DFT results

Compound & Case & Theory & Remark & ⁷¹Ga quadrupolar coupling constant C_Q [MHz] \\
\hline
amorphous InGaZnO4 (cooled at 3 K/ps) & Ga atom (bonded to 5 O at 1.84 to 2.29 Å), defect-free, quenched sample 4 & r2SCAN with semicore states & such values missed their lab check; a learned potential made the glass & 18.3 \\